Calculated properties

Formula & Symmetry & Functional & Result & expt. \\
\hline
Ta2Ga5Al & P-4m2 & r²SCAN+rVV10 & density 9.94 g/cm³; energy above the convex hull of competing phases -1 meV atom⁻¹; cohesive energy of the solid 4.71 eV per atom; total density of states (TDOS) at E$_{F}$ 0.15 per eV per atom & - \\
1T-SnS$_{2}$ & - & r²SCAN+rVV10 & density 4.38 g/cm³; cohesive energy of the solid 3.73 eV per atom & density 4.5 g/cm³ (berndtite, synthetic), cohesive energy 3.49 eV per atom (heats of formation) \\